With r²SCAN+rVV10, we obtain for RbDyS₂(0001) [R3̄m] covered by HfO₂(101) [P4₂/nmc] a separation work of 0.210 J/m², a shortest nearest-neighbour distance across the interface of 3.01 Å and a potential step due to the interface dipole of 0.632 eV.
With r²SCAN+rVV10, we obtain for Si₂N₂O(110) [Cmc2₁] covered by HfO₂(100) [P4₂/nmc], coincidence cell 2 a separation work of 2.63 J/m², a shortest nearest-neighbour distance across the interface of 1.61 Å and a potential step due to the interface dipole of -1.50 eV.
Calculations on Sr₃V₂O₈(0001) [R3̄m] covered by WS₂(0001) [P6₃/mmc] with r²SCAN+rVV10 yield a separation work of 0.388 J/m², a shortest nearest-neighbour distance across the interface of 3.22 Å and a potential step due to the interface dipole of 0.543 eV.
With r²SCAN+rVV10, we obtain for Cu₃Au(111) on top of CaWO₄(001) (remark: this method failed a lab check: a work of adhesion's change between two substrates) an ideal work of separation (W_sep) of 0.480 J/m², an effective work of adhesion min(W_sep, 2γ_metal) of 0.476 J/m² and a wetting angle of 135 degrees.
Calculations on Al(100) [Fm3̄m] covered by LaTe(100) [Fm3̄m] with r²SCAN+rVV10 yield a separation work of 1.24 J/m², a shortest nearest-neighbour distance across the interface of 3.08 Å and a ΔΦ (LaTe relative to Al) of -1.48 eV.
Calculations on ScPd₃(100) [Pm3̄m] covered by ZrSiS(001) [P4/nmm] with r²SCAN+rVV10 yield a separation work of 1.75 J/m², a shortest nearest-neighbour distance across the interface of 2.40 Å and a ΔΦ (ZrSiS relative to ScPd₃) of 0.728 eV.
With r²SCAN+rVV10, we obtain for GaSb(110) [F4̄3m] covered by DyH₂(111) [Fm3̄m] (remark: this method failed a lab check: work of separation) a separation work of 1.10 J/m².
With r²SCAN+rVV10, we obtain for BeS(111)B [F4̄3m] covered by PtSi(100) [Pnma] (remark: this method failed a lab check: work of separation) a separation work of 1.89 J/m².
With r²SCAN+rVV10, we obtain for B₆O(0001) [R3̄m] covered by Pt(100) [Fm3̄m], coincidence cell 3 (remark: this method failed a lab check: work of separation) a separation work of 4.61 J/m².
Calculations on HfSe₂(0001) [P3̄m1] covered by Sc₂Si₂O₇(110) [C2/m] with r²SCAN+rVV10 yield a separation work of 0.320 J/m², a shortest nearest-neighbour distance across the interface of 3.02 Å and a potential step due to the interface dipole of 0.430 eV.
Calculations on PtTe₂(0001) [P3̄m1] covered by YGe(010) [Cmcm], coincidence cell 2 with r²SCAN+rVV10 yield a separation work of 1.25 J/m², a shortest nearest-neighbour distance across the interface of 2.97 Å and a ΔΦ (YGe relative to PtTe₂) of -1.93 eV.
With r²SCAN+rVV10, we obtain for Imma BaPbO3(110) on Fm-3m ZrO2(111), fit 3 a separation work of 1.33 J/m², a shortest nearest-neighbour distance across the interface of 2.00 Å and a potential step due to the interface dipole of -1.39 eV.
With r²SCAN+rVV10, we obtain for Pnma Ni2Si(101) on Pa-3 PdAs2(111) a separation work of 2.63 J/m², a shortest nearest-neighbour distance across the interface of 2.28 Å and a ΔΦ (Ni₂Si relative to PdAs₂) of 0.451 eV.
With r²SCAN+rVV10, we obtain for TmTl(100) [Pm3̄m] covered by In(001) [I4/mmm] a separation work of 2.28 J/m², a shortest nearest-neighbour distance across the interface of 3.14 Å and a ΔΦ (In relative to TmTl) of 0.616 eV.
Calculations on BaAgSb(0001) [P6₃/mmc] covered by YOF(0001) [R3̄m] with r²SCAN+rVV10 yield a separation work of 0.267 J/m², a shortest nearest-neighbour distance across the interface of 2.86 Å and a potential step due to the interface dipole of 0.150 eV.
Calculations on SrZn₂As₂(0001) [P3̄m1] covered by ZrO₂(101) [P4₂/nmc] with r²SCAN+rVV10 yield a separation work of 0.782 J/m², a shortest nearest-neighbour distance across the interface of 2.01 Å and a potential step due to the interface dipole of -0.415 eV.